- methylated amorphous SiO2 (a model of SiOCH), with 2.8 Si-CH3 and 1.4 OH per nm², bis(ethylcyclopentadienyl)ruthenium adsorbed on a full inhibitor layer of acetic acid (bound by AcOH + OH* → C2H3O2* + H2O; 0.7 per nm²), 1.45 nm² cell: transition-state theory on rev-vdW-DF2//r2SCAN+rVV10 (remark: not checked against measurements; one patch of a glass that a learned potential made; the slab may have a lower form; with estimated vibrations) log10 of the rate coefficient for molecular desorption in s⁻¹ at 150 °C 12.2
- clean W(110) surface, HfCl4 adsorbed on a full inhibitor layer of butyl(dimethylamino)dimethylsilane (bound by SiMe2(nBu)(NMe2) → SiC8H20N* + ½ H2; 2.0 per nm²), 1.48 nm² cell: transition-state theory on r2SCAN+rVV10 (remark: not checked against measurements; with estimated vibrations) log10 of the rate coefficient for molecular desorption in s⁻¹ at 150 °C 12.8
- bare Ru(0001), (1-ethyl-1,4-cyclohexadiene)(ethylbenzene)ruthenium adsorbed on a full inhibitor layer of butanethiol (bound by BuSH → C4H9S* + ½ H2; 5.7 per nm²), 1.57 nm² cell: transition-state theory on optB88-vdW//r2SCAN+rVV10 (remark: not checked against measurements; with estimated vibrations) log10 of the rate coefficient for molecular desorption in s⁻¹ at 150 °C 11.4, log10 of the rate coefficient for molecular desorption in s⁻¹ at 250 °C 12.9
- non-crystalline Al2O3 with an areal fluorine density of 7.2 atoms nm⁻², full inhibitor layer of (dimethylamino)trimethylsilane (bound by SiMe3(NMe2) → SiMe3(NMe2)*), 1.11 nm² cell, 0.9 molecules per nm²: transition-state theory on optB88-vdW//r2SCAN+rVV10 (remark: r2SCAN+rVV10 missed its lab check on layers' densities and losses; one more molecule would fit; one patch of a glass that a learned potential made; the slab has a lower form) log10 of the rate coefficient for molecular desorption in s⁻¹ at 150 °C -2.5, log10 of the rate coefficient for molecular desorption in s⁻¹ at 250 °C 1.8, log10 of the rate coefficient for molecular desorption in s⁻¹ at 350 °C 4.7, log10 of the rate coefficient for molecular desorption in s⁻¹ at 450 °C 6.7
- β-Si3N4(0001) with Si-H and NH surface densities of 6.0 and 6.0 nm⁻², (dimethylamino)trimethylsilane adsorbed, 1.50 nm² cell: transition-state theory on r2SCAN+rVV10 (remark: not checked against measurements) log10 of the rate coefficient for molecular desorption in s⁻¹ at 150 °C 12.2
- clean (100)-oriented TiN surface, MoO2Cl2 adsorbed on a full inhibitor layer of 1-hexyne (bound by BuCCH → C6H9* + ½ H2; 5.6 per nm²), less one molecule per cell,, 1.78 nm² cell: transition-state theory on rev-vdW-DF2//r2SCAN+rVV10 (remark: not checked against measurements; it binds more strongly between the inhibitors; with estimated vibrations) log10 of the rate coefficient for molecular desorption in s⁻¹ at 250 °C 12.5
- clean Cu(111) surface, (cyclopentadienyl)tris(dimethylamido)hafnium adsorbed on a full inhibitor layer of ethanol (bound by EtOH → C2H5O* + ½ H2; 4.7 per nm²), less one molecule per cell,, 1.48 nm² cell: transition-state theory on rev-vdW-DF2//r2SCAN+rVV10 (remark: not checked against measurements; the inhibitors move aside, over an unknown barrier; with estimated vibrations) log10 of the rate coefficient for molecular desorption in s⁻¹ at 150 °C 12.1